Within DFT-HSE06, gallium at the silicon position (GaSi) in 3C-SiC (3C polytype, charge 0, spin 1/2, about C3v symmetry, nucleus: C with 3 Si at 1.86 Å and 1 Ga at 2.11 Å, with the most spin) is found to have a principal ¹³C hyperfine value (smallest in size) of -5.14 MHz, a principal ¹³C hyperfine value (middle in size) of -5.14 MHz, a principal ¹³C hyperfine value (largest in size) of 89.4 MHz and a core-polarization part of the isotropic ¹³C hyperfine coupling of -36.5 MHz.
A substitutional selenium atom (SeC) in cubic C (Fd-3m) (charge -1, spin 1/2, about Cs symmetry, nucleus: C with 4 C at 1.53 to 1.57 Å, 3.07 Å from the atom with the most spin, mean of 2 alike) was studied in DFT-HSE06 (remark: this charge is never the stable one; probably depends on the cell's size), where its principal ¹³C hyperfine value (smallest in size) equals 30.8 MHz, its principal ¹³C hyperfine value (middle in size) equals 31.4 MHz, its principal ¹³C hyperfine value (largest in size) equals 33.6 MHz and its core-polarization part of the isotropic ¹³C hyperfine coupling equals 0.18 MHz.
A carbon–nitrogen defect pair (CO–NO) in HfZrO4 (Pc) (polar orthorhombic phase, Hf and Zr in alternate (001) planes, charge 0, spin 1/2, on the O site with 2 Hf and 2 Zr at a mean 2.19 Å and the O site with 2 Hf and 2 Zr at a mean 2.19 Å, about C1 symmetry, nucleus: C with 1 N at 1.43 Å, 2 Zr at 2.19 to 2.20 Å and 2 Hf at 2.38 to 2.60 Å, part of the defect and with the most spin) was studied in DFT-HSE06, where its principal ¹³C hyperfine value (smallest in size) equals -6.26 MHz, its principal ¹³C hyperfine value (middle in size) equals -8.88 MHz, its principal ¹³C hyperfine value (largest in size) equals 142 MHz and its core-polarization part of the isotropic ¹³C hyperfine coupling equals -57.6 MHz.